{"formula": "AsP2Ta3", "sg": "No. 44", "xc": "DFT (PBE)", "density [g/cm³]": 11.43, "mean distance to the nearest neighbour [Å]": 2.542, "lattice constant a [Å]": 3.389, "lattice constant b [Å]": 10.11, "lattice constant c [Å]": 11.54, "mean distance from Ta to its 6 nearest neighbours [Å]": 2.570}
{"formula": "O3SrTi", "sg": "No. 99", "expt.": "O3SrTi (cubic perovskite, Pm-3m): band gap = 3.18 eV", "xc": "GW (G0W0@PBE)", "computed band gap [eV]": 3.4}
{"formula": "ordered Cd0.5Zn0.25Hg0.25S0.5Se0.5", "sg": "No. 6", "case": "2 + 2 superlattice", "xc": "DFT (PBE)", "mean distance from Hg to its 4 nearest neighbours [Å]": 2.650, "mean distance from Zn to its 4 nearest neighbours [Å]": 2.454}
{"formula": "AlInO3", "case": "isolated sheet, two layers, parallel, O over O", "xc": "PBE+D3(BJ)", "lattice constant a [Å]": 3.119, "mean distance to the nearest neighbour [Å]": 1.980, "height between the outermost atoms [Å]": 12.77, "spacing of the two layers' centres [Å]": 7.939}